Relaxed structures from a DFT study of interstitial Li at the threading mixed (a+c) dislocation in AlN (P63mc)

They can include metastable forms and reference structures, such as a clean host or a free molecule. Learned potentials proposed many of the starting structures, and made any amorphous part.

The defect in the dipole's cell (Al336LiN336, charge +1), relaxed in r2SCAN:
673
Lattice="18.421 -18.8895 1.8583 18.7425 18.8895 -2.6399 0 0 9.9566" pbc="T T T"
N 22.884 11.661 -1.556
N 16.698 11.743 -1.47
Al 27.48 7.245 -1.42
N 19.821 11.701 -1.432
N 15.279 14.502 -1.355
Al 25.931 9.862 -1.28
N 18.449 14.421 -1.251
N 21.542 14.38 -1.288
Al 24.427 7.217 -1.087
Al 13.5 9.923 -1.143
Al 26.06 4.59 -1.048
Al 15.113 7.192 -0.996
Al 22.867 9.878 -1.008
Al 24.453 12.525 -1.03
N 20.379 17.098 -0.98
N 17.297 17.152 -0.967
Al 18.258 7.212 -0.885
Al 21.362 7.205 -0.914
Al 16.652 9.916 -0.94
Al 19.781 9.897 -0.896
Al 15.132 12.647 -0.93
Al 16.837 4.509 -0.796
Al 19.957 4.518 -0.768
Al 23.031 4.525 -0.843
Al 18.292 12.6 -0.799
Al 21.397 12.572 -0.83
Al 31.426 1.256 -0.652
Al 24.847 1.861 -0.67
Al 27.895 2.045 -0.75
Al 34.502 0.99 -0.639
Al 18.685 1.815 -0.576
Al 21.771 1.82 -0.598
Al 16.939 15.333 -0.606
Al 20.056 15.285 -0.582
Al 29.575 -0.464 -0.476
Al 23.586 -0.875 -0.375
Al 26.644 -0.781 -0.388
N 31.864 4.676 -0.33
Al 18.901 18.011 -0.277
Al 25.46 -3.559 -0.095
Al 9.44 0.447 -0.072
Al 33.414 3.715 -0.103
N 30.393 -4.291 0.022
N 7.096 4.412 -0.012
Al 28.647 -3.445 0.137
Al 6.55 0.775 0.053
Al 3.494 0.867 0.06
Al 27.193 -6.243 0.206
Al 13.18 -3.686 0.229
N 28.961 4.666 0.308
N 8.837 7.095 0.311
Al 5.431 3.536 0.389
Al 30.357 -6.16 0.549
N 10.376 4.263 0.483
N 27.428 7.262 0.459
N 10.405 9.899 0.473
N 8.712 -4.666 0.622
Al 8.621 3.427 0.604
N 25.889 9.888 0.604
Al 11.765 -6.372 0.7
Al 30.532 3.919 0.694
Al 7.196 6.202 0.706
N 11.967 7.104 0.662
N 7.165 -7.272 0.78
N 26.046 4.569 0.831
N 24.406 7.218 0.799
N 13.527 9.913 0.775
N 32.632 -1.596 0.93
Al 29.007 6.423 0.871
N 15.13 7.18 0.917
N 22.842 9.893 0.883
N 24.402 12.564 0.857
Al 10.253 -9.016 0.965
Al 10.268 -3.875 0.987
N 13.681 4.402 0.968
N 23.041 4.513 1.05
Al 10.362 6.112 1.05
N 18.267 7.207 1.019
N 21.36 7.204 0.981
Al 27.464 9.019 1.03
N 16.658 9.924 0.968
N 19.772 9.908 1.003
N 15.139 12.669 0.984
Al 32.179 -3.432 1.069
N 27.954 1.967 1.134
N 16.858 4.488 1.112
N 19.975 4.505 1.132
N 18.274 12.623 1.104
N 21.361 12.6 1.066
Al 8.739 -6.413 1.192
N 5.81 -4.573 1.157
N 31.462 1.389 1.246
N 24.874 1.837 1.231
Al 11.937 8.95 1.209
N 34.509 1.029 1.266
N 12.504 1.604 1.33
N 15.612 1.756 1.316
N 18.708 1.796 1.327
N 21.796 1.803 1.303
Al 25.974 6.358 1.301
N 19.999 15.321 1.319
N 16.884 15.363 1.3
N 29.577 -0.532 1.41
Al 27.611 3.762 1.384
Al 13.559 6.245 1.424
Al 24.401 8.993 1.363
Al 13.538 11.719 1.381
N 7.788 -1.97 1.493
N 20.529 -0.91 1.538
N 23.603 -0.895 1.525
N 26.622 -0.793 1.503
Al 12.164 3.43 1.544
Al 22.922 6.312 1.541
Al 15.084 9 1.468
Al 21.326 8.993 1.55
Al 22.901 11.657 1.533
N 4.716 -1.836 1.599
N 11.321 -1.337 1.63
N 14.357 -1.001 1.634
N 17.445 -0.923 1.571
Al 34.269 -0.804 1.607
Al 24.607 3.645 1.643
Al 16.718 6.305 1.601
Al 19.837 6.31 1.635
Al 18.219 9.01 1.583
Al 16.689 11.722 1.599
Al 19.82 11.689 1.647
N 18.847 18.053 1.622
N 22.324 -14.386 1.712
N 19.207 -14.336 1.725
Al 7.374 -3.75 1.719
N 22.354 -3.617 1.743
Al 31.361 -0.435 1.726
Al 15.325 3.574 1.72
Al 15.247 14.458 1.69
N 19.252 -3.617 1.758
N 25.486 -3.579 1.814
N 9.413 0.479 1.791
Al 18.454 3.609 1.778
Al 21.548 3.612 1.755
N 33.387 3.791 1.768
Al 18.428 14.392 1.82
Al 21.529 14.357 1.794
Al 18.843 -17.978 1.945
N 16.151 -14.268 1.878
N 20.935 -11.684 1.873
N 24.083 -11.733 1.936
N 22.555 -9.016 1.941
N 20.947 -6.317 1.881
N 24.076 -6.315 1.927
N 16.179 -3.639 1.864
N 6.558 0.816 1.942
Al 23.376 0.925 1.944
Al 26.473 1.035 1.891
N 17.836 -11.643 1.968
N 19.434 -8.991 1.959
N 17.847 -6.311 1.961
Al 4.382 -3.644 1.973
N 28.643 -3.396 2.023
Al 14.131 0.827 2.011
N 3.51 0.896 1.958
Al 17.202 0.893 1.993
Al 20.287 0.905 1.979
Al 29.623 1.487 1.955
Al 33.071 2.012 2.035
N 16.343 -8.982 2.125
N 25.701 -9.022 2.069
N 27.232 -6.248 2.118
N 13.154 -3.763 2.097
Al 17.286 17.119 2.109
Al 20.357 17.071 2.096
Al 20.734 -15.294 2.212
N 14.765 -11.61 2.234
N 14.78 -6.344 2.18
Al 19.022 -1.805 2.212
Al 22.102 -1.799 2.191
Al 25.175 -1.752 2.205
Al 28.188 -1.555 2.163
Al 11.174 0.516 2.177
Al 17.666 -15.252 2.292
Al 15.952 -1.829 2.283
Al 9.486 -1.495 2.331
Al 6.338 -1.02 2.275
Al 3.236 -0.925 2.331
N 5.453 3.572 2.296
Al 19.376 -12.577 2.449
Al 22.476 -12.615 2.426
N 13.266 -8.973 2.438
Al 20.821 -4.507 2.383
Al 23.942 -4.493 2.411
Al 12.902 -1.973 2.392
Al 20.987 -9.9 2.514
Al 19.41 -7.198 2.526
Al 22.513 -7.209 2.502
N 30.416 -6.231 2.475
Al 17.745 -4.508 2.454
N 8.636 3.433 2.495
N 30.396 3.689 2.46
Al 16.319 -12.531 2.633
Al 17.903 -9.876 2.615
Al 24.109 -9.928 2.563
Al 25.653 -7.19 2.613
N 11.714 -6.343 2.579
Al 14.721 -4.554 2.65
Al 27.125 -4.393 2.563
Al 8.192 1.588 2.65
N 7.225 6.224 2.616
N 11.723 -11.594 2.652
Al 16.347 -7.203 2.689
Al 5.111 1.742 2.655
Al 2.033 1.803 2.657
Al 27.242 -9.959 2.763
N 10.202 -8.993 2.846
N 10.141 -3.662 2.76
Al 31.95 4.599 2.785
N 28.955 6.369 2.751
Al 14.839 -9.853 2.87
Al 28.784 -7.158 2.883
N 27.42 8.988 2.913
Al 13.293 -12.477 3.02
Al 13.296 -7.207 3.002
N 32.093 -3.452 2.967
N 10.418 6.119 2.973
N 8.683 -6.361 3.071
Al 11.701 -4.553 3.094
Li 30.254 -2.187 3.055
Al 7.101 4.372 3.051
N 11.972 8.952 3.126
Al 30.531 -4.527 3.159
N 27.517 3.683 3.25
N 25.924 6.32 3.187
Al 11.787 -9.847 3.253
N 13.585 6.236 3.334
N 24.365 8.973 3.252
N 13.541 11.775 3.296
Al 10.259 -7.244 3.44
N 12.144 3.443 3.436
Al 29.079 4.634 3.425
N 22.885 6.284 3.436
Al 8.808 7.081 3.373
N 15.095 9.01 3.378
N 21.307 8.986 3.445
N 22.884 11.661 3.422
N 34.229 -0.751 3.504
N 24.552 3.595 3.535
N 16.712 6.295 3.506
N 19.814 6.294 3.535
N 18.216 9.011 3.486
Al 10.378 9.896 3.538
N 16.698 11.744 3.506
N 19.82 11.701 3.546
N 7.274 -3.665 3.585
N 31.262 -0.561 3.64
N 15.304 3.555 3.627
Al 10.421 4.288 3.569
Al 27.479 7.247 3.559
N 15.283 14.512 3.608
Al 8.829 -4.624 3.74
N 18.422 3.584 3.682
N 21.505 3.579 3.653
Al 11.948 7.113 3.723
Al 25.93 9.863 3.698
N 18.451 14.423 3.724
N 21.543 14.38 3.689
N 18.856 -17.949 3.845
N 23.34 0.881 3.846
N 26.453 0.962 3.795
N 29.574 1.392 3.847
Al 13.5 9.92 3.844
Al 7.212 -7.252 3.878
N 4.311 -3.599 3.865
N 14.105 0.794 3.906
N 17.169 0.86 3.893
N 20.249 0.87 3.88
N 33.038 2.044 3.914
Al 26.059 4.593 3.931
Al 24.427 7.217 3.891
Al 24.453 12.525 3.948
Al 32.669 -1.598 4.034
Al 13.658 4.444 4.029
Al 15.113 7.192 3.984
Al 16.652 9.917 4.038
Al 22.867 9.878 3.97
Al 15.135 12.652 4.047
N 20.377 17.099 3.998
N 17.292 17.156 4.012
N 20.748 -15.268 4.115
N 18.986 -1.838 4.112
N 22.078 -1.832 4.093
N 25.183 -1.794 4.108
N 28.312 -1.645 4.085
N 11.154 0.548 4.052
Al 23.033 4.524 4.137
Al 18.258 7.212 4.094
Al 21.362 7.205 4.064
Al 19.781 9.897 4.082
Al 21.397 12.573 4.148
N 17.667 -15.224 4.187
N 15.912 -1.867 4.179
N 9.428 -1.388 4.234
N 6.278 -0.966 4.178
N 3.177 -0.879 4.231
Al 27.895 2.065 4.225
Al 16.837 4.508 4.183
Al 19.958 4.517 4.21
Al 18.293 12.601 4.18
N 19.373 -12.558 4.345
N 22.488 -12.592 4.329
Al 5.823 -4.595 4.254
N 17.705 -4.536 4.348
N 20.796 -4.528 4.283
N 23.933 -4.514 4.319
N 12.883 -2.027 4.271
Al 34.513 0.995 4.343
Al 31.435 1.241 4.34
Al 24.852 1.858 4.313
N 20.982 -9.891 4.414
N 19.387 -7.207 4.423
N 22.507 -7.215 4.406
Al 12.505 1.668 4.401
Al 15.595 1.786 4.391
Al 18.686 1.815 4.403
Al 21.773 1.82 4.38
Al 16.95 15.336 4.378
Al 20.058 15.285 4.396
N 16.3 -12.509 4.519
N 17.881 -9.87 4.507
N 24.121 -9.922 4.471
N 25.667 -7.202 4.526
N 14.661 -4.589 4.534
N 27.129 -4.434 4.483
N 8.14 1.652 4.541
Al 17.382 -17.034 4.571
N 16.305 -7.217 4.578
Al 7.736 -2.045 4.593
Al 17.429 -0.899 4.648
Al 20.511 -0.892 4.615
Al 23.594 -0.875 4.607
Al 26.669 -0.795 4.608
Al 29.521 -0.37 4.557
N 1.984 1.846 4.556
N 5.068 1.789 4.554
N 31.864 4.673 4.649
N 27.275 -9.96 4.679
Al 4.688 -1.868 4.676
Al 11.292 -1.217 4.726
Al 14.343 -0.958 4.71
Al 18.901 18.013 4.703
Al 19.248 -14.368 4.807
Al 22.347 -14.415 4.786
N 14.799 -9.864 4.756
N 28.831 -7.147 4.802
Al 19.237 -3.599 4.837
Al 22.332 -3.599 4.817
N 13.243 -12.509 4.899
N 13.239 -7.235 4.886
Al 16.178 -3.611 4.948
Al 25.461 -3.561 4.886
Al 9.44 0.447 4.907
Al 33.413 3.712 4.877
Al 16.216 -14.303 4.972
Al 20.95 -11.696 4.951
Al 24.078 -11.747 5.005
Al 19.444 -8.988 5.041
Al 22.548 -9.015 5.015
Al 17.852 -6.297 5.045
Al 20.938 -6.304 4.959
Al 24.054 -6.303 5
N 11.618 -4.633 4.963
N 30.376 -4.327 4.996
Al 6.55 0.775 5.031
Al 3.495 0.867 5.038
N 7.097 4.413 4.967
Al 17.872 -11.655 5.054
N 11.739 -9.875 5.134
Al 25.678 -9.026 5.135
Al 28.649 -3.483 5.131
Al 16.37 -8.979 5.214
Al 27.193 -6.246 5.183
Al 13.18 -3.686 5.208
Al 14.819 -11.631 5.328
N 10.202 -7.276 5.319
Al 14.801 -6.322 5.274
N 28.962 4.664 5.287
N 8.839 7.098 5.29
Al 5.432 3.536 5.367
N 27.429 7.261 5.438
Al 13.311 -8.982 5.533
N 10.377 4.265 5.462
N 10.41 9.915 5.454
Al 30.353 -6.174 5.577
N 8.711 -4.665 5.601
Al 8.621 3.428 5.583
N 11.967 7.11 5.641
N 25.89 9.887 5.583
Al 11.765 -6.372 5.678
Al 30.531 3.91 5.67
Al 7.197 6.204 5.685
Al 11.784 -11.618 5.751
N 7.165 -7.271 5.759
N 26.046 4.568 5.81
Al 29.007 6.421 5.849
N 24.407 7.217 5.778
N 13.522 9.937 5.757
N 24.403 12.564 5.835
Al 10.253 -9.016 5.943
N 32.629 -1.574 5.916
N 13.681 4.404 5.946
N 15.128 7.186 5.896
N 16.66 9.924 5.945
N 22.842 9.893 5.862
Al 10.268 -3.875 5.966
N 23.044 4.51 6.029
Al 10.364 6.116 6.028
N 18.267 7.207 5.997
N 21.361 7.203 5.96
Al 27.465 9.018 6.008
N 19.773 9.907 5.982
N 21.363 12.599 6.044
N 15.152 12.674 5.956
N 5.81 -4.573 6.135
Al 32.256 -3.399 6.122
N 27.958 1.97 6.106
N 16.858 4.49 6.09
N 19.976 4.504 6.11
N 18.277 12.622 6.083
Al 8.739 -6.413 6.17
N 34.514 1.035 6.244
N 31.463 1.358 6.228
N 24.885 1.827 6.211
Al 11.938 8.961 6.188
N 12.505 1.604 6.308
N 15.612 1.756 6.294
N 18.71 1.796 6.305
N 21.801 1.801 6.281
Al 25.974 6.358 6.28
Al 24.401 8.992 6.341
N 20.004 15.321 6.297
N 16.9 15.359 6.283
N 29.544 -0.484 6.397
Al 27.609 3.76 6.367
Al 13.558 6.248 6.402
Al 15.08 9.011 6.445
Al 13.526 11.767 6.354
N 17.335 -16.99 6.468
N 7.788 -1.97 6.472
N 17.447 -0.923 6.549
N 20.534 -0.91 6.516
N 23.617 -0.899 6.504
N 26.681 -0.834 6.499
Al 12.164 3.431 6.522
Al 22.923 6.31 6.52
Al 21.327 8.992 6.528
Al 22.902 11.656 6.511
N 4.716 -1.836 6.577
N 11.321 -1.336 6.609
N 14.358 -1.001 6.612
Al 34.271 -0.79 6.602
Al 24.611 3.638 6.621
Al 16.716 6.307 6.579
Al 19.837 6.31 6.613
Al 18.219 9.01 6.561
Al 16.691 11.722 6.576
Al 19.822 11.687 6.625
N 18.848 18.052 6.6
N 22.325 -14.386 6.69
N 19.208 -14.336 6.703
Al 7.374 -3.75 6.697
N 19.253 -3.617 6.737
N 22.357 -3.618 6.721
Al 15.325 3.575 6.698
Al 21.549 3.611 6.733
N 33.385 3.784 6.745
Al 15.267 14.449 6.687
N 16.18 -3.639 6.842
N 25.492 -3.589 6.793
Al 31.307 -0.496 6.776
N 9.414 0.48 6.769
Al 18.454 3.609 6.756
Al 18.436 14.391 6.801
Al 21.532 14.357 6.773
Al 18.845 -17.977 6.923
N 16.151 -14.27 6.857
N 20.935 -11.684 6.852
N 24.084 -11.734 6.914
N 17.835 -11.644 6.946
N 19.433 -8.991 6.937
N 22.555 -9.017 6.919
N 17.847 -6.311 6.939
N 20.947 -6.317 6.86
N 24.075 -6.317 6.905
N 6.558 0.816 6.921
N 3.51 0.896 6.936
Al 23.382 0.921 6.923
Al 26.493 1.009 6.864
Al 29.628 1.494 6.948
N 25.701 -9.023 7.047
Al 4.382 -3.644 6.951
N 28.68 -3.456 7.023
Al 14.132 0.828 6.989
Al 17.203 0.893 6.971
Al 20.289 0.904 6.957
Al 33.063 2.002 7.013
N 16.342 -8.982 7.104
N 27.227 -6.254 7.093
N 13.154 -3.763 7.075
Al 17.285 17.119 7.088
Al 20.358 17.071 7.075
Al 20.734 -15.294 7.191
N 14.764 -11.611 7.213
N 14.78 -6.344 7.158
Al 19.025 -1.805 7.19
Al 22.109 -1.8 7.169
Al 25.2 -1.759 7.183
Al 28.298 -1.611 7.216
Al 11.174 0.516 7.155
Al 17.667 -15.252 7.271
Al 15.953 -1.829 7.261
Al 9.486 -1.494 7.309
Al 6.338 -1.02 7.253
Al 3.236 -0.925 7.309
N 5.453 3.572 7.274
Al 19.376 -12.577 7.427
Al 22.477 -12.615 7.405
N 13.266 -8.974 7.417
Al 17.746 -4.508 7.432
Al 20.823 -4.507 7.361
Al 23.944 -4.495 7.39
Al 12.903 -1.972 7.37
N 30.396 3.675 7.439
Al 20.987 -9.9 7.492
Al 24.109 -9.929 7.541
Al 19.41 -7.198 7.504
Al 22.513 -7.209 7.48
N 30.408 -6.141 7.486
N 8.636 3.433 7.473
Al 16.319 -12.532 7.611
N 11.723 -11.595 7.63
Al 17.903 -9.877 7.593
Al 25.652 -7.193 7.593
N 11.714 -6.343 7.557
Al 14.721 -4.554 7.628
Al 27.122 -4.408 7.55
Al 8.192 1.588 7.628
Al 5.111 1.742 7.633
Al 2.033 1.804 7.636
N 7.225 6.224 7.594
Al 27.246 -9.952 7.741
Al 16.347 -7.204 7.667
N 10.141 -3.662 7.738
N 28.955 6.364 7.729
Al 14.839 -9.854 7.848
N 10.203 -8.994 7.824
Al 31.95 4.593 7.762
Al 28.794 -7.131 7.866
N 27.42 8.986 7.891
Al 13.293 -12.479 7.998
Al 13.296 -7.207 7.98
N 8.684 -6.361 8.049
N 32.17 -3.429 7.986
Al 7.101 4.372 8.029
N 10.418 6.119 7.951
Al 11.702 -4.554 8.072
Al 30.434 -4.306 8.08
N 11.972 8.953 8.104
Al 11.787 -9.848 8.231
N 27.517 3.674 8.232
N 25.925 6.319 8.166
N 24.365 8.973 8.23
N 13.585 6.236 8.313
Al 8.808 7.081 8.35
N 13.547 11.778 8.266
Al 10.26 -7.244 8.418
N 12.144 3.443 8.414
Al 29.078 4.627 8.404
N 22.885 6.284 8.414
N 15.096 9.011 8.354
N 21.307 8.986 8.424
N 34.224 -0.759 8.488
N 24.55 3.596 8.512
Al 10.42 4.288 8.547
N 16.712 6.295 8.483
N 19.814 6.294 8.513
N 18.216 9.011 8.464
Al 10.378 9.896 8.513
N 7.274 -3.666 8.564
N 31.296 -0.523 8.646
N 15.304 3.556 8.605
N 21.504 3.579 8.632
Al 8.83 -4.624 8.718
N 18.421 3.584 8.66
Al 11.948 7.112 8.7
N 18.856 -17.947 8.823
N 4.313 -3.599 8.843
N 23.335 0.882 8.824
N 26.441 0.965 8.767
N 29.563 1.365 8.835
Al 7.212 -7.252 8.856
N 14.105 0.794 8.884
N 17.168 0.859 8.871
N 20.247 0.87 8.858
N 33.038 2.056 8.893
Al 32.641 -1.646 8.977
N 11.154 0.548 9.03
Al 13.658 4.444 9.007
N 20.748 -15.268 9.093
N 18.985 -1.839 9.089
N 22.072 -1.833 9.07
N 25.168 -1.796 9.084
N 28.258 -1.663 9.113
N 17.668 -15.223 9.166
Al 5.824 -4.596 9.232
N 12.883 -2.027 9.249
N 15.912 -1.867 9.157
N 9.428 -1.388 9.212
N 6.278 -0.966 9.156
N 3.178 -0.879 9.209
N 19.373 -12.558 9.324
N 22.488 -12.592 9.307
N 17.705 -4.536 9.326
N 20.795 -4.529 9.262
N 23.932 -4.515 9.298
N 20.982 -9.891 9.392
N 24.121 -9.922 9.449
N 19.386 -7.207 9.401
N 22.507 -7.215 9.384
Al 12.505 1.669 9.379
Al 15.594 1.786 9.369
N 16.299 -12.511 9.497
N 17.881 -9.87 9.486
N 25.667 -7.202 9.507
N 14.66 -4.589 9.512
N 27.128 -4.438 9.465
N 8.14 1.652 9.519
N 1.983 1.846 9.535
N 5.067 1.789 9.532
Al 17.383 -17.032 9.554
N 16.304 -7.218 9.556
Al 7.737 -2.045 9.571
Al 17.428 -0.899 9.626
Al 20.508 -0.892 9.593
N 27.275 -9.959 9.657
N 14.799 -9.865 9.735
Al 4.688 -1.869 9.655
Al 11.292 -1.217 9.704
Al 14.343 -0.958 9.688
Al 19.248 -14.367 9.786
Al 22.347 -14.415 9.764
N 28.83 -7.145 9.78
Al 19.237 -3.599 9.815
Al 22.331 -3.599 9.795
Al 16.213 -14.305 9.949
N 13.242 -12.514 9.877
Al 20.95 -11.696 9.93
N 13.239 -7.236 9.865
Al 20.937 -6.304 9.937
N 11.618 -4.633 9.941
Al 16.177 -3.612 9.927
Al 17.871 -11.656 10.033
Al 24.078 -11.747 9.983
Al 19.444 -8.988 10.019
Al 22.548 -9.015 9.993
Al 17.852 -6.297 10.023
Al 24.054 -6.303 9.978
N 11.739 -9.877 10.113
Al 25.678 -9.026 10.114
Al 16.37 -8.979 10.192
Al 14.818 -11.633 10.306
N 10.202 -7.277 10.298
Al 14.801 -6.322 10.252
Al 13.31 -8.983 10.511
Al 11.784 -11.621 10.729
N 17.332 -16.992 11.449
